Relaxed structures from a DFT study of interstitial C at the perfect 60° dislocation in C (Fd-3m)

They can include metastable forms and reference structures, such as a clean host or a free molecule. Learned potentials proposed many of the starting structures, and made any amorphous part.

The defect in the dipole's cell (C577, charge +1, net moment 1 μB), relaxed in r2SCAN:
577
Lattice="12.0139 -12.4428 -0.6618 14.2418 12.4428 0.4701 0 0 10.0687" pbc="T T T"
C 15.66 -0.24 -0.059
C 17.029 0.319 -0.054
C 12.992 -10.64 0.028
C 14.514 -10.137 0.045
C 10.168 -2.403 0.029
C 14.453 -2.346 0.019
C 11.541 -1.85 -0.01
C 15.858 -1.8 0.014
C 19.757 -1.378 0.014
C 10.174 -10.079 0.064
C 14.613 -8.587 0.076
C 10.262 -8.55 0.1
C 16.125 -8.094 0.108
C 11.714 -8.045 0.083
C 11.74 -6.506 0.091
C 16.132 -6.518 0.112
C 8.882 -6.013 0.147
C 13.186 -5.988 0.081
C 8.866 -4.512 0.131
C 13.144 -4.435 0.064
C 17.561 -4.405 0.13
C 10.26 -3.951 0.081
C 14.576 -3.908 0.061
C 18.724 -2.289 0.061
C 7.421 -2.125 0.141
C 7.449 -6.499 0.219
C 17.615 -5.99 0.15
C 19.034 -3.826 0.169
C 7.205 -0.685 0.198
C 6.018 -4.051 0.324
C 4.587 -4.483 0.391
C 6.043 -2.594 0.359
C 21.11 -1.5 0.393
C 25.534 -0.254 0.439
C 21.404 -0.009 0.445
C 3.339 -1.871 0.522
C 22.813 0.378 0.471
C 3.58 -0.317 0.633
C 0.782 0.257 0.641
C 22.974 1.897 0.552
C 5.088 0.116 0.696
C 20.228 2.551 0.7
C 20.242 4.016 0.733
C 21.675 4.456 0.67
C 5.444 1.659 0.756
C 18.81 6.47 0.836
C 18.881 2.009 0.868
C 7.198 2.15 0.905
C 7.136 3.778 0.883
C 8.638 4.36 0.931
C 17.398 4.464 0.912
C 8.609 5.977 0.913
C 17.382 5.979 0.904
C 19.128 0.533 1.003
C 10.329 1.783 1.044
C 11.756 2.336 1.045
C 16.084 2.38 1.027
C 11.651 3.896 1.002
C 15.994 3.926 0.974
C 13.094 4.423 0.999
C 13.065 5.978 0.984
C 10.106 6.507 0.956
C 14.519 6.495 0.973
C 14.559 8.039 0.985
C 10.132 8.095 0.967
C 16.018 8.547 0.966
C 11.662 8.585 0.998
C 11.799 10.139 1.038
C 16.126 10.091 1.008
C 13.315 10.64 1.049
C 9.229 -0.34 1.146
C 10.58 0.225 1.132
C 14.7 1.837 1.07
C 13.502 -0.265 1.182
C 14.896 0.278 1.169
C 10.836 -10.617 1.303
C 12.315 -10.112 1.3
C 12.416 -8.567 1.331
C 13.897 -8.059 1.336
C 13.919 -6.506 1.343
C 10.989 -4.454 1.34
C 15.34 -4.422 1.341
C 12.401 -3.92 1.315
C 12.292 -2.363 1.27
C 16.651 -2.308 1.329
C 9.441 -1.921 1.285
C 13.69 -1.827 1.255
C 17.832 -0.152 1.279
C 9.566 -8.031 1.381
C 9.592 -6.514 1.392
C 18.381 -6.504 1.437
C 11.021 -5.992 1.358
C 15.388 -5.991 1.358
C 8.163 -4.054 1.417
C 16.795 -3.878 1.363
C 8.127 -2.587 1.359
C 18.07 -1.703 1.373
C 6.73 -6.011 1.519
C 6.735 -4.535 1.532
C 19.854 -4.299 1.47
C 21.42 -3.796 1.546
C 21.594 -2.215 1.625
C 3.896 -3.95 1.687
C 3.966 -2.431 1.739
C 5.367 -2.017 1.701
C 23.156 -1.76 1.659
C 23.405 -0.206 1.714
C 24.891 0.277 1.722
C 20.609 0.534 1.67
C 7.131 -0.626 1.898
C 5.665 -0.5 1.935
C 1.438 -0.274 1.891
C 2.954 0.224 1.913
C 20.876 2.008 1.892
C 22.303 2.426 1.851
C 22.369 3.937 1.894
C 3.184 1.767 1.964
C 4.774 2.237 2.011
C 4.848 3.812 2.041
C 19.529 4.494 2.043
C 6.378 4.311 2.109
C 19.528 5.977 2.057
C 7.857 6.506 2.143
C 8.034 1.683 2.227
C 18.177 2.44 2.206
C 9.416 3.857 2.219
C 18.123 3.969 2.152
C 10.885 4.408 2.242
C 15.26 4.438 2.235
C 10.852 5.982 2.227
C 15.236 5.978 2.22
C 12.333 6.497 2.242
C 16.669 6.497 2.18
C 16.702 8.018 2.198
C 8.337 0.15 2.303
C 12.532 1.818 2.329
C 16.829 1.88 2.301
C 9.515 2.287 2.26
C 13.94 2.353 2.311
C 13.84 3.908 2.264
C 12.371 8.054 2.254
C 13.861 8.562 2.257
C 13.984 10.111 2.296
C 15.469 10.62 2.293
C 11.339 -0.287 2.425
C 12.727 0.256 2.411
C 12.992 -10.639 2.547
C 14.464 -2.343 2.542
C 11.542 -1.851 2.513
C 15.882 -1.794 2.55
C 15.689 -0.237 2.474
C 17.083 0.337 2.477
C 10.164 -10.093 2.581
C 14.513 -10.134 2.563
C 10.257 -8.555 2.618
C 14.614 -8.583 2.594
C 16.13 -8.089 2.626
C 11.712 -8.048 2.6
C 11.74 -6.506 2.609
C 16.14 -6.508 2.63
C 13.187 -5.987 2.599
C 13.147 -4.434 2.583
C 10.261 -3.952 2.603
C 14.582 -3.904 2.582
C 10.17 -2.405 2.552
C 7.384 -2.045 2.571
C 7.45 -6.5 2.74
C 8.884 -6.016 2.674
C 17.631 -5.975 2.67
C 8.869 -4.518 2.659
C 17.59 -4.37 2.651
C 19.095 -3.779 2.694
C 19.001 -2.177 2.661
C 6.021 -4.031 2.836
C 20.868 -1.642 2.848
C 4.589 -4.471 2.904
C 6.041 -2.555 2.86
C 21.156 -0.112 2.915
C 3.347 -1.872 3.046
C 25.539 -0.255 2.963
C 22.719 0.33 2.966
C 22.947 1.873 3.068
C 3.607 -0.323 3.166
C 5.189 0.116 3.233
C 0.78 0.256 3.162
C 20.229 2.543 3.24
C 21.676 4.456 3.191
C 5.478 1.661 3.278
C 20.242 4.015 3.258
C 7.195 2.144 3.423
C 7.139 3.778 3.404
C 8.639 4.36 3.448
C 17.39 4.489 3.42
C 8.61 5.976 3.43
C 17.378 5.994 3.411
C 18.811 6.482 3.35
C 18.884 2.014 3.509
C 16.076 2.39 3.542
C 11.649 3.895 3.519
C 15.99 3.936 3.487
C 13.093 4.423 3.516
C 13.064 5.978 3.501
C 10.106 6.506 3.472
C 14.518 6.495 3.489
C 14.559 8.04 3.503
C 10.129 8.092 3.482
C 16.018 8.548 3.483
C 11.661 8.582 3.516
C 16.129 10.092 3.529
C 10.534 0.224 3.638
C 10.318 1.78 3.559
C 14.696 1.841 3.584
C 11.752 2.333 3.562
C 11.8 10.135 3.562
C 13.315 10.638 3.572
C 9.14 -0.36 3.655
C 13.504 -0.262 3.693
C 14.892 0.28 3.681
C 10.827 -10.622 3.819
C 12.312 -10.114 3.817
C 12.415 -8.568 3.849
C 12.403 -3.92 3.832
C 12.296 -2.363 3.786
C 16.706 -2.297 3.839
C 9.421 -1.905 3.793
C 13.695 -1.826 3.771
C 17.908 -0.166 3.811
C 13.898 -8.058 3.853
C 9.568 -8.033 3.898
C 9.594 -6.519 3.909
C 13.922 -6.503 3.861
C 11.022 -5.993 3.875
C 15.394 -5.985 3.875
C 10.992 -4.455 3.857
C 15.351 -4.414 3.857
C 8.144 -4.014 3.919
C 16.816 -3.864 3.879
C 8.091 -2.501 3.86
C 18.193 -1.697 3.87
C 18.386 -6.501 3.954
C 6.732 -6 4.032
C 6.732 -4.521 4.043
C 19.868 -4.308 3.991
C 21.411 -3.81 4.068
C 21.513 -2.238 4.113
C 3.904 -3.944 4.205
C 5.412 -2.008 4.227
C 23.12 -1.765 4.157
C 23.355 -0.223 4.213
C 24.87 0.274 4.229
C 20.622 0.493 4.189
C 19.14 0.599 4.199
C 3.988 -2.423 4.26
C 1.436 -0.274 4.404
C 2.945 0.224 4.423
C 20.906 2.007 4.403
C 22.312 2.423 4.367
C 22.373 3.937 4.41
C 5.763 -0.534 4.514
C 3.183 1.768 4.475
C 4.776 2.242 4.524
C 4.85 3.816 4.557
C 6.379 4.314 4.626
C 19.524 4.518 4.556
C 19.528 5.993 4.571
C 18.131 2.567 4.714
C 9.415 3.854 4.737
C 18.094 4.037 4.661
C 10.851 5.982 4.745
C 15.235 5.983 4.737
C 7.859 6.505 4.662
C 16.668 6.505 4.697
C 16.705 8.024 4.715
C 8.034 1.661 4.756
C 12.531 1.82 4.845
C 16.809 1.908 4.807
C 9.513 2.278 4.778
C 13.938 2.356 4.827
C 13.839 3.911 4.78
C 10.884 4.406 4.76
C 15.257 4.443 4.751
C 12.331 6.496 4.76
C 12.368 8.052 4.772
C 13.859 8.561 4.775
C 13.982 10.109 4.814
C 15.465 10.619 4.81
C 11.338 -0.287 4.935
C 8.391 0.108 4.892
C 12.729 0.259 4.919
C 11.54 -1.849 5.024
C 15.66 -0.231 4.972
C 17.018 0.331 4.963
C 12.991 -10.64 5.063
C 10.16 -10.097 5.099
C 14.515 -10.135 5.079
C 10.255 -8.558 5.135
C 14.615 -8.584 5.111
C 16.131 -8.089 5.142
C 11.711 -8.049 5.117
C 11.74 -6.506 5.126
C 16.143 -6.506 5.147
C 13.188 -5.986 5.115
C 13.149 -4.433 5.098
C 10.26 -3.95 5.115
C 14.585 -3.902 5.095
C 10.168 -2.402 5.063
C 14.472 -2.342 5.051
C 15.897 -1.79 5.053
C 8.883 -6.009 5.181
C 17.634 -5.973 5.186
C 8.867 -4.509 5.165
C 17.598 -4.364 5.166
C 19.105 -3.778 5.215
C 19.03 -2.164 5.192
C 7.422 -2.123 5.176
C 7.206 -0.683 5.232
C 7.451 -6.492 5.253
C 4.587 -4.476 5.425
C 6.018 -4.047 5.359
C 6.043 -2.591 5.393
C 20.842 -1.652 5.367
C 21.196 -0.118 5.43
C 25.525 -0.257 5.474
C 22.712 0.317 5.486
C 3.34 -1.871 5.557
C 22.944 1.866 5.585
C 3.582 -0.317 5.667
C 5.088 0.116 5.73
C 0.779 0.256 5.676
C 20.224 2.582 5.732
C 21.678 4.467 5.702
C 5.446 1.66 5.79
C 20.245 4.038 5.764
C 19.056 0.673 5.908
C 18.838 2.119 5.927
C 7.199 2.15 5.939
C 7.137 3.778 5.918
C 17.38 4.514 5.94
C 8.61 5.973 5.948
C 17.372 6.007 5.935
C 18.808 6.483 5.87
C 11.65 3.897 6.037
C 15.986 3.944 6.007
C 8.639 4.36 5.965
C 13.093 4.425 6.034
C 13.064 5.978 6.019
C 10.105 6.505 5.992
C 14.518 6.496 6.007
C 14.558 8.039 6.02
C 10.126 8.09 6.002
C 16.017 8.548 6
C 11.653 8.582 6.033
C 16.127 10.091 6.043
C 10.329 1.784 6.079
C 14.694 1.844 6.103
C 11.755 2.337 6.08
C 16.071 2.396 6.058
C 11.776 10.134 6.07
C 13.305 10.638 6.084
C 9.229 -0.339 6.181
C 13.507 -0.261 6.218
C 10.58 0.226 6.166
C 14.903 0.286 6.202
C 10.826 -10.623 6.334
C 12.312 -10.114 6.333
C 12.401 -3.919 6.347
C 12.293 -2.362 6.299
C 16.698 -2.286 6.343
C 9.441 -1.919 6.319
C 13.692 -1.824 6.282
C 17.863 -0.113 6.253
C 12.414 -8.568 6.364
C 13.898 -8.058 6.369
C 9.563 -8.034 6.413
C 9.591 -6.515 6.425
C 13.921 -6.503 6.376
C 11.02 -5.993 6.391
C 15.394 -5.985 6.389
C 10.989 -4.454 6.373
C 15.349 -4.413 6.37
C 16.813 -3.861 6.389
C 8.127 -2.585 6.394
C 18.182 -1.675 6.372
C 18.385 -6.503 6.471
C 19.862 -4.311 6.509
C 8.164 -4.052 6.451
C 6.732 -6.005 6.553
C 6.737 -4.53 6.566
C 21.405 -3.809 6.593
C 21.501 -2.235 6.631
C 20.514 0.531 6.643
C 3.896 -3.948 6.723
C 5.368 -2.016 6.736
C 23.117 -1.763 6.674
C 23.352 -0.222 6.729
C 24.868 0.274 6.745
C 3.966 -2.43 6.774
C 7.132 -0.625 6.933
C 1.438 -0.275 6.923
C 2.955 0.224 6.947
C 20.863 1.999 6.899
C 22.29 2.416 6.873
C 22.364 3.934 6.922
C 5.666 -0.5 6.97
C 3.184 1.767 6.997
C 4.775 2.238 7.045
C 4.85 3.813 7.075
C 6.378 4.311 7.143
C 19.526 4.514 7.073
C 19.529 5.99 7.092
C 18.143 2.55 7.202
C 18.097 4.04 7.17
C 7.857 6.502 7.181
C 16.666 6.505 7.22
C 16.701 8.022 7.237
C 8.338 0.151 7.338
C 8.034 1.683 7.261
C 16.825 1.91 7.323
C 9.515 2.287 7.295
C 13.938 2.356 7.346
C 9.417 3.857 7.255
C 13.838 3.911 7.3
C 10.885 4.408 7.278
C 15.257 4.443 7.271
C 10.852 5.983 7.264
C 15.234 5.982 7.257
C 12.332 6.497 7.277
C 12.368 8.053 7.288
C 13.86 8.561 7.292
C 13.982 10.11 7.327
C 15.469 10.619 7.326
C 12.729 0.258 7.445
C 12.532 1.819 7.364
C 11.542 -1.85 7.545
C 11.34 -0.287 7.459
C 15.713 -0.226 7.506
C 17.13 0.369 7.486
C 12.991 -10.639 7.578
C 10.158 -10.094 7.611
C 14.512 -10.135 7.595
C 10.253 -8.557 7.649
C 14.613 -8.584 7.627
C 11.711 -8.049 7.633
C 11.739 -6.507 7.641
C 13.186 -5.987 7.631
C 13.146 -4.433 7.612
C 10.261 -3.953 7.637
C 14.579 -3.903 7.607
C 10.171 -2.404 7.585
C 14.458 -2.336 7.556
C 7.384 -2.045 7.606
C 15.873 -1.79 7.556
C 16.128 -8.09 7.658
C 16.137 -6.511 7.662
C 8.883 -6.017 7.707
C 17.626 -5.979 7.7
C 8.868 -4.518 7.693
C 17.579 -4.378 7.678
C 19.077 -3.785 7.722
C 18.919 -2.191 7.695
C 7.448 -6.501 7.772
C 4.589 -4.471 7.941
C 6.021 -4.03 7.871
C 6.041 -2.555 7.896
C 20.87 -1.624 7.895
C 21.112 -0.097 7.94
C 25.534 -0.255 7.985
C 22.701 0.336 7.988
C 3.347 -1.872 8.08
C 22.935 1.872 8.094
C 3.607 -0.323 8.2
C 0.778 0.256 8.189
C 20.216 2.519 8.24
C 21.674 4.453 8.219
C 5.189 0.116 8.268
C 5.478 1.661 8.312
C 20.242 4.014 8.281
C 18.838 2.156 8.398
C 7.139 3.777 8.438
C 18.811 6.482 8.388
C 7.194 2.144 8.457
C 15.99 3.936 8.525
C 8.639 4.359 8.484
C 17.389 4.494 8.461
C 8.609 5.974 8.466
C 13.064 5.978 8.537
C 17.377 5.997 8.457
C 10.104 6.507 8.511
C 14.518 6.495 8.526
C 14.559 8.039 8.538
C 10.127 8.096 8.521
C 16.019 8.547 8.52
C 10.318 1.78 8.594
C 14.698 1.841 8.618
C 11.752 2.333 8.597
C 16.077 2.389 8.575
C 11.649 3.894 8.554
C 13.093 4.423 8.552
C 11.658 8.584 8.55
C 11.795 10.137 8.579
C 16.129 10.091 8.564
C 13.313 10.639 8.596
C 9.14 -0.36 8.689
C 13.508 -0.262 8.725
C 10.534 0.223 8.672
C 14.902 0.282 8.713
C 10.831 -10.617 8.848
C 12.313 -10.113 8.848
C 12.295 -2.363 8.817
C 16.609 -2.318 8.832
C 9.421 -1.906 8.827
C 13.692 -1.824 8.799
C 12.414 -8.568 8.881
C 13.896 -8.061 8.886
C 9.566 -8.034 8.931
C 9.593 -6.52 8.943
C 13.917 -6.508 8.893
C 11.021 -5.994 8.908
C 15.384 -5.995 8.906
C 10.991 -4.456 8.891
C 15.333 -4.429 8.886
C 12.403 -3.92 8.865
C 16.778 -3.888 8.9
C 8.091 -2.502 8.895
C 17.994 -1.768 8.851
C 17.928 -0.2 8.903
C 18.38 -6.505 8.987
C 19.846 -4.304 9.023
C 8.144 -4.017 8.954
C 6.731 -6.006 9.066
C 6.732 -4.526 9.078
C 21.415 -3.793 9.117
C 21.6 -2.207 9.129
C 3.904 -3.947 9.242
C 23.159 -1.751 9.182
C 23.383 -0.203 9.236
C 3.987 -2.424 9.296
C 5.411 -2.009 9.262
C 24.882 0.279 9.253
C 20.688 0.517 9.286
C 1.434 -0.273 9.435
C 20.873 2.001 9.437
C 22.302 2.422 9.396
C 22.368 3.933 9.442
C 5.763 -0.534 9.549
C 2.944 0.224 9.456
C 3.182 1.768 9.509
C 19.355 -0.046 9.626
C 4.775 2.241 9.558
C 4.848 3.814 9.59
C 19.527 4.498 9.589
C 19.528 5.981 9.606
C 18.159 2.467 9.71
C 18.11 3.992 9.692
C 6.377 4.313 9.659
C 7.856 6.505 9.696
C 16.671 6.497 9.738
C 8.033 1.66 9.79
C 16.815 1.881 9.839
C 9.513 2.278 9.813
C 9.414 3.853 9.772
C 13.841 3.908 9.817
C 10.884 4.406 9.795
C 15.262 4.438 9.789
C 10.851 5.982 9.78
C 15.237 5.979 9.775
C 12.332 6.496 9.794
C 16.706 8.02 9.755
C 12.37 8.054 9.805
C 13.86 8.562 9.809
C 13.982 10.111 9.844
C 15.465 10.62 9.842
C 8.39 0.107 9.926
C 12.533 1.818 9.88
C 13.942 2.353 9.863
C 11.338 -0.288 9.968
C 12.73 0.257 9.953
